With r2SCAN, we obtain for Mn$_{2}$Ba$_{2}$As$_{2}$O(001) surface (C2/m, No. 12) an ionisation energy of 2.79 eV.
With r2SCAN, we obtain for Ta$_{2}$Ba$_{3}$O$_{8}$ (R$\bar{3}$m, No. 166) a bulk modulus of 75 GPa.
Calculations on MgAs$_{2}$ (I4$_{1}$22, No. 98) with G0W0 from r2SCAN yield a G₀W₀ onset energy for fast impact ionization by hot electrons of 5 eV, a fast impact ionisation onset E$_{onset}$ for holes (G₀W₀) of 3.8 eV, a hot-electron lifetime 15 eV above the conduction band edge (G0W0) of 0.45 fs and a calculated G0W0 band gap used for the impact ionization rates of 1.72 eV.
Calculations on wurtzite-kesterite ZnCu$_{2}$GeS$_{4}$ with r2SCAN+rVV10 yield a bulk modulus of 86 GPa.
With HSE06, we obtain for Ta$_{4}$SrO$_{11}$ (P6$_{3}$22, No. 182) a calculated min. direct gap of 5.21 eV.
Calculations on SnCu$_{2}$Tl$_{2}$Te$_{4}$ (Ibam, No. 72) with HSE06 yield an atomic volume of 30.9 A^3/atom.
Calculations on Co$_{3}$MnNb$_{2}$ (P6$_{3}$/mmc, No. 194) with r2SCAN yield an average vacancy-set energy of 1.93 eV.
With r2SCAN+rVV10, we obtain for RuMgSb(001) surface (P4/nmm, No. 129) a work function Φ of 3.30 eV.